At the PBE+D3(BJ) level, a 2D sheet of Janus SnSSe in P3m1 (4-layer) shows a m_e* of 0.36 m₀. At the DFT (r2SCAN) level, LaLu5Al2O12 in Cm shows a m_e* of 0.41 m₀. At the r2SCAN+D3(BJ) level, WMoSSe3 in Pmn21 (remark: doubtful) shows a m_e* of 0.56 m₀. According to DFT (PBEsol), GeC3Si4O16 in C2 has a m_e* of 1.00 m₀. According to PW91, Y2Al5InN8 in R-3m has a m_e* of 0.42 m₀. According to DFT (PBE), Sn3Si2GeO12 in P2 has a m_e* of 0.43 m₀. According to PBE+D3(BJ), AlInGa6P4As4 in P1 has a m_e* of 0.07 m₀. At the DFT (PBEsol) level, AlIn2Ga9N12 in P31m shows a m_e* of 0.15 m₀. At the DFT (r2SCAN) level, ScGaYAlN4 in Pm shows a m_e* of 0.32 m₀. At the r2SCAN+D3(BJ) level, In2Te5 in Cmc21 shows a m_e* of 0.27 m₀. According to DFT (LDA), Cs6CuAgO2 in P-6m2 has a m_e* of 0.57 m₀. At the DFT (LDA) level, SnGeS2Se2 in C2 shows a m_e* of 0.25 m₀.